Computed values

crystal & system & method & result \\
\hline
one ruthenium atom on free-standing monolayer 1H-MoTe2 with oxygen in place of one tellurium of the upper face & landing site when arriving from above, periodic 63-atom sheet & HSE06+rVV10 on r2SCAN+rVV10 geometries & E_HOMO − E_vac (atom side) -5.24 eV; ε_LUMO relative to E_vac on the atom's side -4.17 eV \\
one tungsten atom on free-standing monolayer 1H-MoS2 with oxygen in place of one sulfur of the upper face & landing site when arriving from above, periodic 81-atom sheet & HSE06+rVV10 on r2SCAN+rVV10 geometries & E_HOMO − E_vac (atom side) -5.26 eV; ε_LUMO relative to E_vac on the atom's side -4.24 eV \\
one Pd atom on free-standing monolayer 1T-HfSe2 with one Se vacancy in the upper face & where it lands from above, in a periodic sheet of 47 atoms & r2SCAN+rVV10 & E_HOMO − E_vac (atom side) -5.95 eV; ε_LUMO relative to E_vac on the atom's side -4.84 eV \\
W (single atom) / free-standing pristine 1L 1H-WSe2 & relaxed adsorbed position, 81 atoms per periodic cell of the sheet & HSE06+rVV10 on r2SCAN+rVV10 geometries & E_HOMO − E_vac (atom side) -4.74 eV; ε_LUMO relative to E_vac on the atom's side -3.66 eV \\
Hf adatom on suspended single-layer 1H-MoS2 with a single Nb_Mo substitution & relaxed adsorbed position, 81 atoms per periodic cell of the sheet & r2SCAN+rVV10 & E_HOMO − E_vac (atom side) -4.69 eV; ε_LUMO relative to E_vac on the atom's side -4.05 eV \\
isolated sodium atom on a free-standing hexagonal BN monolayer with a single nitrogen vacancy & landing site when arriving from above, periodic 71-atom sheet & r2SCAN+rVV10 & E_HOMO − E_vac (atom side) -3.19 eV; ε_LUMO relative to E_vac on the atom's side -1.45 eV \\
single Zn atom on freestanding monolayer h-BN with a single B vacancy whose 3 rim atoms are exchanged for O & relaxed adsorbed position, 71 atoms per periodic cell of the sheet & HSE06+rVV10 on r2SCAN+rVV10 geometries & E_HOMO − E_vac (atom side) -5.84 eV; ε_LUMO relative to E_vac on the atom's side -1.13 eV \\
free-standing monolayer 1H-MoS2 with two S vacancies, one in each face and as close as they can be, at 4% biaxial tension & periodic sheet model, 79 atoms per supercell & r2SCAN+rVV10 & top filled electronic level, measured from the vacuum level -5.85 eV; vacuum-referenced LUMO energy -5.18 eV \\